First-principles data

1. Ra2PtPuO6 in Fm-3m: r2SCAN shifted to the HSE06 gap n_∞ 2.33, optical dielectric constant 5.41, real refractive index (589 nm) 2.44, Abbe number 11, direct absorption edge (α = 1 μm⁻¹) 2.78 eV, calculated blueshift of the absorption onset from the bandgap 0.07 eV
2. Sc3BC3 in Cmcm: DFT (r2SCAN) reflectance dip wavelength 450 nm, reflectance at the dip 31 %
3. CsInP2Se7 in C2: hybrid DFT (HSE06) calculated band-gap energy 2.24 eV
4. MnSc2ZrS6 in R3: hybrid DFT (HSE06) calculated band-gap energy 2.26 eV